| crystal | space group | system | method | remark | net spin on the atom (in its Voronoi cell) [electrons] |
|---|---|---|---|---|---|
| 4H-silicon carbide | - | (Al_{Si}–Ge_{Si}) defect complex, 4H polytype, charge 0, spin 1/2, on the hexagonal site of Si and the hexagonal site of Si, about C1 symmetry, nucleus: Si with 4 C at 1.87 to 1.90 Å, 1.87 Å from the atom with the most spin | r2SCAN on HSE06 geometries | probably depends on the cell's size | 0.006 |
| monoclinic HfO2 | P21/c | In on Hf's site next to S on O's site, charge 0, spin 1/2, on the O site with 3 Hf at a mean 2.08 Å, about C1 symmetry, nucleus: Hf with 6 O at 2.07 to 2.19 Å and 1 S at 2.46 Å, 2.46 Å from the atom with the most spin | DD-PBE0 on HSE06 geometries | this charge is never the stable one | 0.000 |
| HZO | Pc, monoclinic | point defect Pt_{Hf}, polar orthorhombic phase, Hf and Zr in alternate (001) planes, charge -1, spin 1/2, about C1 symmetry, nucleus: Pt with 5 O at 2.02 to 2.20 Å, part of the defect and with the most spin | PBEsol on HSE06 geometries | - | 0.593 |
| silicon | - | (Bi_{Si}–Se_{Si}) defect complex, charge 0, spin 1/2, about C3v symmetry, nucleus: Si with 4 Si at 2.34 to 2.36 Å, 5.79 Å from the atom with the most spin, mean of 3 alike | PBEsol on HSE06 geometries | probably depends on the cell's size | 0.006 |